DFT results

Q: What does optB88-vdW give for orthorhombic Ir2CoNiRh2Al8 (Imm2) (remark: doubtful: it includes the strain energy of another functional's geometry)?
A: The ΔE_mix vs. Amm2 IrCoRhAl4 and Amm2 IrNiRhAl4 is 0.864 meV atom⁻¹.